Computed values

At the HSEsol level, Tl24Zn7GeCl40 (I-4m2) shows a formation energy of -1.1 eV atom⁻¹.

At the HSE06 level, Ca7MgO24Ti8 (I-4m2) shows a formation energy of -3.2 eV atom⁻¹.